Computed values

ZrS2 in R-3m
functional: r2SCAN+rVV10 shifted to the HSE06 gap
ordinary-ray index of refraction at a wavelength of 589 nm: 3.41
index of refraction along c at a wavelength of 589 nm: 2.79
measured: ZrS2 (P-3m1): refractive index = 3.14 (in the basal plane), refractive index = 1.74 (along c)

BaV8O21 in P-1
functional: r2SCAN shifted to the HSE06 gap
refractive index at 589 nm in a direction 20° from the b axis: 2.29
index of refraction at 589 nm for light polarized 24° from the c-axis: 2.38
index of refraction at 21° to the a-axis for a wavelength of 589 nm: 2.45